First-principles data

Q: What does DFT (r2SCAN) give for HfSiO4 (space group P-6m2) (-1% biaxial strain in the (10-10) plane)?
A: The energy difference ΔE with respect to the unstrained lattice is 1.644 meV atom⁻¹ and the average in-plane stress (tensile positive) is -1.139 GPa.

Q: What does SCAN give for Hf3VWC5 (space group R3m)?
A: The density of states N(E) averaged over approximately E_F ± 0.2 eV is 0.311 states/eV per atom.

Task: estimate the DFT (PBEsol) result for orthorhombic LiLaGeP2 (space group No. 47).
Answer: density of states N(E) averaged over approximately E_F ± 0.2 eV 0.293 states/eV per atom

Q: What does PET-OMAD-S (machine-learned potential) give for trigonal TaNbN2 (space group No. 156)?
A: The G_H is 46.90 GPa, the Young's modulus (Voigt–Reuss–Hill average) is 132.4 GPa, the elastic stiffness c11 is 271.8 GPa, the elastic stiffness c12 is 202.8 GPa, the elastic stiffness c13 is 220.1 GPa and the elastic stiffness c33 is 519.6 GPa.

Task: estimate the DFT (PBEsol) result for Zr2AlC MAX phase (space group No. 194).
Answer: volume per atom 17.0 Å³/atom

Q: What does MACE-MPA-0 (machine-learned potential) give for monoclinic In2GeSiO7 (space group No. 8)?
A: The frequency of the lowest Γ-point optical mode (negative values denote imaginary frequencies) is 96.09 cm-1.

Task: estimate the rigid-ion Morse (force field) result for orthorhombic BST50 (BaSrTi2O6) (space group No. 38) (-0.5% uniaxial deformation along [100]) (remark: doubtful).
Answer: volume per atom 12.4 Å³/atom

Task: estimate the DFT (r2SCAN) result for monoclinic MgZnAl4O8 (space group No. 8) (+1.5% biaxial strain parallel to (001), zero out-of-plane strain).
Answer: conduction-band effective mass 0.37 m_e

Q: What does DFT (PBEsol) give for theta-alumina (+3% biaxial strain parallel to (001), zero out-of-plane strain)?
A: The mean nearest-neighbor separation is 1.816 angstrom, the shortest O–neighbor distance in the first coordination shell is 1.776 angstrom and the maximum distance from O to its first-shell neighbors is 2.055 angstrom.

Q: What does DFT (r2SCAN) give for hexagonal HfMoN2 (space group No. 174) (uniaxially strained by +3% along [0001], zero transverse strain)?
A: The density of states N(E) averaged over approximately E_F ± 0.4 eV is 0.173 states/eV per atom.

Q: What does DFT (r2SCAN) give for rhombohedral LiAg3H4F8 (space group No. 166) (pressurized to 6 GPa)?
A: The computed E_g^dir is 2.261 eV.

Task: estimate the DFT (PBEsol) result for Sr2TiMnO6 (space group P4/mmm) (remark: not the ground state).
Answer: volume per atom 11.5 Å³/atom

Q: What does PBEsol0 give for orthorhombic HfTi2O6 (space group No. 21)?
A: The computed E_g^dir is 6.154 eV.

Q: What does MACE-MPA-0+D3(BJ) (machine-learned potential) give for monoclinic Y4AsO4Cl (space group No. 10) (-0.5% uniaxial deformation along [010])?
A: The energy difference ΔE with respect to the unstrained lattice is 0.151 meV atom⁻¹ and the uniaxial stress σ (positive in tension) is -0.576 GPa.

Q: What does DFT (PBE) give for a sheet of NbSe2?
A: The WF is 4.91 eV.

Task: estimate the WC result for rhombohedral InGaAl2O6 (space group No. 146).
Answer: computed E_g^dir 3.054 eV

Q: What does r2SCAN+D3(BJ) give for Ti4S2Se3Te3 (space group P3m1)?
A: The volume per atom is 23.1 Å³/atom.

Task: estimate the DFT (PBEsol) result for tetragonal sodium lanthanum titanate (NaLaTi2O6) (space group No. 123) (+2.4% uniaxial deformation along [010]).
Answer: average Poisson strain -0.566 %

Task: estimate the PET-OMat-S (machine-learned potential) result for tetragonal CsLiPb2Cl6 (space group No. 123) (remark: without LO-TO splitting).
Answer: highest Γ-point phonon frequency 249 cm-1

Q: What does DFT (PBE) give for an atomically thin sheet of ZrSn2PtSe8?
A: The electron affinity (EA) is 5.50 eV.

Q: What does DFT (r2SCAN) give for TiNbS3Te (space group P3m1) (on the lattice of TiReS3Te)?
A: The computed E_gap is 0.00 eV.

Task: estimate the AM05 result for Hf2S (space group P63/mmc) (+0.5% biaxial strain in the (11-20) plane).
Answer: density of states N(E) averaged over approximately E_F ± 0.2 eV 0.462 states/eV per atom

Q: What does DFT (r2SCAN) give for an atomically thin sheet of tungsten diselenide (WSe2) (+1% equibiaxial in-plane strain)?
A: The energy difference ΔE with respect to the unstrained lattice is 2.945 meV atom⁻¹ and the mean normal membrane stress (tension positive) is 1.510 N/m.

Q: What does HSE06@PBE give for trigonal CsLiI2 (space group No. 164)?
A: The computed E_gap is 4.38 eV.